Crystal & Space group & System & Functional & Remark & Result \\
\hline
(110) Fe$_{3}$Co$_{3}$Ni surface & I4mm & 3.5 Å film & r2SCAN+rVV10 & - & magnetic moment 2.24 μB per atom \\
(110) CaV$_{3}$O$_{8}$ surface & C2/m & 4.7 Å film & HSE06 & - & magnetic moment 0.08 μB per atom \\
two-layer pseudowollastonite (monocalcium silicate) & - & Ba replacing Ca (Ba$_\text{Ca}$) (site 2 of 2), 1 in 6 & LDA & - & calculated max. energy gap near E$_{F}$ 4.605 eV; calculated energy gap between occupied and unoccupied states 4.605 eV \\
Ba$_{2}$YB$_{2}$O$_{6}$Cl & P2$_{1}$/m & neutral B monovacancy (V$_\text{B}$) (site 1 of 2), 48-atom cell & evGW0@r2SCAN & doubtful & calculated max. energy gap near E$_{F}$ 3.272 eV \\
CoPd$_{2}$Al$_{3}$ & P4/mmm & Au replacing Co (Au$_\text{Co}$), 1 in 4 & HSE06 & doubtful & substitutional energy 0.46 eV \\
Hf2RuAl3 & R-3m & neutral C interstitial, 24-atom cell & r2SCAN & - & largest host-atom relaxation distance 0.421 angstrom \\
(100) ThNiSi surface & I4$_{1}$md & 8.1 Å film & r2SCAN & - & work function 3.73 eV \\
Au$_{5}$Ag$_{4}$Zn$_{4}$ & P$\bar{1}$ & neutral Ag-on-Au antisite (Ag$_\text{Au}$) (next to 3 Ag, 4 Au and 5 Zn), 26-atom cell & r2SCAN & - & mean outward relaxation of the nearest neighbours around the defect 0.003 angstrom; largest host-atom relaxation distance 0.055 angstrom \\
TaPtSe3Te & Cm & Nb substituting for Ta, 25% Nb & HSE06+D3(BJ) & - & DOS near E$_{F}$ (about ±0.4 eV) 0.362 states/eV per atom \\
(100) LaScTiIr$_{2}$ surface & I$\bar{4}$m2 & 8.5 Å film & r2SCAN & - & mean nearest-neighbour (NN) spacing 2.597 angstrom; slab thickness between the outermost nuclei 7.043 angstrom; minimum interatomic distance 2.391 angstrom \\
ferroelectric lithium metaniobate & - & Pd replacing Nb (Pd$_\text{Nb}$), 1 in 8 & r2SCAN & - & unit cell dimension a 5.120 angstrom; c 13.80 angstrom; average of the 6 shortest interatomic distances from the doping site 1.989 angstrom; volume change per atom -1.057 % \\
VW$_{5}$N$_{6}$ & P$\bar{6}$m2 & C replacing N (C$_\text{N}$) (site 1 of 3), 1 in 24 & r2SCAN & - & unit cell dimension a 2.845 angstrom; c 17.01 angstrom; average of the 6 shortest interatomic distances from the doping site 2.163 angstrom; volume change per atom 0.120 % \\
BaSr$_{2}$CrF$_{8}$ & P$\bar{1}$ & neutral Sr monovacancy (V$_\text{Sr}$), 36-atom cell, from the pure elements & PBEsol & - & ΔE$_{f}$ 4.61 eV \\
MoRu$_{2}$Ni & - & (100) slab, about 8 Å thick ({11-20} on the underlying hexagonal axes), with Pt for the outermost Ni & HSEsol & - & calculated E$_{g}$ 0.00 eV \\
(001) pyrite-type iron ditelluride surface & - & 15.4 Å film & vdW-DF3-opt2 & doubtful: it includes the strain energy of another functional's geometry & γ$_{surf}$ 0.98 J/m^2 \\
RuCo2CuAl4 & I4/mmm & (100) surface, 3.9 Å film & r2SCAN & - & magnetic moment 0.39 μB per atom \\
NbCrMo & Imma & - & HSE06 & - & mean atomic volume 15.2 Å³/atom \\
GaB$_{5}$N$_{6}$ & P$\bar{6}$2m & - & r2SCAN+rVV10 & doubtful & harmonic mean of the directional hole effective masses 0.970 m_e \\
YAsTe & Pnma & Bi replacing Te (Bi$_\text{Te}$), 1 in 8 & optB86b-vdW & - & calculated energy gap between occupied and unoccupied states 0.000 eV \\
PbCdBr$_{2}$I$_{2}$ & C2/m & two-dimensional structure, 2 layers & rVV10 & - & harmonic mean of the directional hole effective masses 0.706 m_e \\
VFe$_{4}$Al$_{3}$ & P4/mmm & neutral Fe monovacancy (v$_\text{Fe}$) (8-fold site), 32-atom cell, from the pure elements & PET-OMat-S (machine-learned potential) & - & ΔE$_{f}$ 0.88 eV \\
FePtCu$_{2}$ & I$\bar{4}$m2 & - & PBEsol & - & lowest q = 0 optical phonon frequency ν$_{opt}$ (minus sign if imaginary) 147.4 1/cm \\
Hf$_{2}$Ti$_{3}$Ge$_{4}$ & P2$_{1}$/c & - & r2SCAN+SOC & - & DOS near E$_{F}$ (about ±0.4 eV) 0.574 states/eV per atom \\
Sb$_{2}$Se$_{2}$Te & R3m & Re replacing Sb (Re$_\text{Sb}$) (next to 6 Se), 7.14% Re & HSE06 & doubtful & calculated energy gap between occupied and unoccupied states 0.144 eV \\